Calculated properties

orthorhombic NaBF₄, under biaxial strain of +2% in the (001) plane by DFT (PBE) -> E_strain 0.448 meV atom⁻¹, mean in-plane stress σ∥ (positive = tensile) 0.884 GPa
NaLiTa₂O₄ (No. 164), under biaxial strain of +0.8% in the (0001) plane by DFT (PBE) -> E_strain 2.081 meV atom⁻¹, mean in-plane stress σ∥ (positive = tensile) 3.961 GPa
NbSnS₄, nanosheet, uniaxially strained in-plane by +1.5%, normal to a shortest lattice vector by PET-OMat-S (machine-learned potential) -> E_strain 1.792 meV atom⁻¹, uniaxial stress as force per unit width (positive for tension) 0.969 N/m
Al₃GaP₄ (No. 8), uniaxial strain ∥ [010]: +1.2% by DFT (PBEsol) -> E_strain 1.115 meV atom⁻¹, σ_uniaxial (tensile > 0) 1.492 GPa
Ti₄In₂CO (No. 164), under biaxial strain of -1% in the (0001) plane by MACE-MPA-0 (machine-learned potential) -> E_strain 2.232 meV atom⁻¹, mean in-plane stress σ∥ (positive = tensile) -2.364 GPa
In₂TeSe (No. 8), sheared by +3.38% between the [001] and [010] axes by SevenNet-l3i5+D3(BJ) (machine-learned potential) -> E_strain 1.570 meV atom⁻¹, shear component of the stress tensor 0.456 GPa
HfZrCN (No. 187), under biaxial strain of -2% in the (0001) plane by MACE-MPA-0 (machine-learned potential) -> E_strain 18.00 meV atom⁻¹, mean in-plane stress σ∥ (positive = tensile) -11.76 GPa
InGaN₂ (No. 26), uniaxial strain ∥ [010]: -1.5% by PET-MAD-S 1.6 (machine-learned potential) -> E_strain 2.057 meV atom⁻¹, σ_uniaxial (tensile > 0) -3.265 GPa
WMoIrPt (No. 25), +2% uniaxial deformation along [001], cell otherwise fixed by MACE-MPA-0 (machine-learned potential) -> E_strain 10.07 meV atom⁻¹, σ_uniaxial (tensile > 0) 10.27 GPa
Sn4Ge4Se7Te (Pm), +2% uniaxial strain along [100] by rVV10 -> E_strain 0.658 meV atom⁻¹, σ_uniaxial (tensile > 0) 0.370 GPa
Hf₃NbN₄ (No. 166), -3% biaxial strain in (0001), no Poisson relaxation by PET-OMAD-S (machine-learned potential) -> E_strain 38.71 meV atom⁻¹, mean in-plane stress σ∥ (positive = tensile) -20.76 GPa
GaBP₂ (No. 160), -4.5% biaxial strain in (0001), no Poisson relaxation by DFT (r2SCAN) -> E_strain 60.33 meV atom⁻¹, mean in-plane stress σ∥ (positive = tensile) -14.74 GPa
IrCo (Pm), -3% biaxial strain in the (010) plane by PET-OMat-S (machine-learned potential) -> E_strain 36.43 meV atom⁻¹, mean in-plane stress σ∥ (positive = tensile) -16.11 GPa
KNO3 (R3m), +3% uniaxial strain along [1-100], other dimensions held by DFT-LDA (remark: doubtful: it relaxed to a cell whose proportions differ from the given one's by over 8%) -> E_strain 2.368 meV atom⁻¹, σ_uniaxial (tensile > 0) 1.815 GPa
BaPbTi₂O₆ (No. 38), under biaxial strain of +1.5% in the (001) plane by SCAN -> E_strain 5.889 meV atom⁻¹, mean in-plane stress σ∥ (positive = tensile) 4.931 GPa
MnFeCo₃Ni₃ (No. 166), +1.5% biaxial strain in (0001), no Poisson relaxation by MACE-MPA-0 (machine-learned potential) -> E_strain 6.732 meV atom⁻¹, mean in-plane stress σ∥ (positive = tensile) 6.123 GPa